Simulation summary

## melt-quenched amorphous InGaZnO₄ (quench rate 270 K/ps), O atom (bonded to 1 In, 1 Ga and 1 Zn; 2.97 Å from the defect) at interstitial H (charge +1; as a hydroxyl; nearest metals Zn at 2.5 Å, Ga at 2.6 Å, In at 2.6 Å, Zn at 2.9 Å and In at 3.1 Å)
r²SCAN results
remark: such values missed their lab check; a learned potential made the glass
electric quadrupole coupling constant C_Q of the O-17 nucleus: -3.73 MHz
EFG tensor asymmetry: 0.78

## amorphous 2:1:1 indium-gallium-zinc oxide, O atom (bonded to 2 In, 1 Ga and 1 Zn; 2.90 Å from the defect) at an O vacancy (charge 0; the missing O was bonded to 2 In and 1 Ga; nearest metals Ga at 1.6 Å, In at 1.9 Å, In at 2.6 Å, Zn at 2.7 Å and Zn at 2.9 Å)
LAK on r2SCAN geometries results
remark: such values missed their lab check; a learned potential made the glass
electric quadrupole coupling constant C_Q of the O-17 nucleus: 3.56 MHz

## amorphous 1:4:1 indium-gallium-zinc oxide, O atom (bonded to 1 In and 2 Ga; 2.91 Å from the defect) at interstitial H (charge +1; as a hydroxyl; nearest metals Ga at 2.5 Å, In at 2.7 Å, Ga at 2.8 Å, In at 3.1 Å and Ga at 3.2 Å)
HSE06 on r2SCAN geometries results
remark: such values missed their lab check; a learned potential made the glass
electric quadrupole coupling constant C_Q of the O-17 nucleus: 3.92 MHz